Computed values

LaNb3W3MoS14 [P-6] by r²SCAN+rVV10 → mean atomic volume 20.7 Å3/atom
LiAlSi$_2$As$_4$ [Pmn2$_1$, No. 31] by the study of doping limits (r²SCAN, against HSE06's band edges) → p-type pinning energy relative to the VBM 0.30 eV, n-type dopability limit below the conduction-band minimum (CBM) 0.33 eV, lower of the two doping limits, each measured into the gap from its band edge 0.30 eV